* bond scission HCOOH(a) → CHOH(a) + O(a) on Ru(10-15) with an ethylbenzene adlayer of 1.8 molecules/nm², 1.69 nm² cell, PhEt: ethylbenzene: optB88-vdW//rev-vdW-DF2 (remark: the same calculation in rev-vdW-DF2 missed its lab check on clean surfaces' barriers; any barrier to entering the layer is left out) transition-state level on the energy profile, with the gas-phase reactant as zero -0.53 eV